DFT results

palladium tantalum niobium sulfide (PdTaNbS6), two-dimensional crystal, +4% in-plane biaxial strain
functional: PW91
density of states within about 0.2 eV of the Fermi level: 0.081 states/eV per atom
energy relative to the unstrained cell: 34.22 meV/atom
mean in-plane stress, positive in tension: 3.881 N/m

rock-salt hafnium nitride
functional: LDA
density of states within about 0.2 eV of the Fermi level: 0.292 states/eV per atom
mean Fermi velocity: 11.26 10⁵ m/s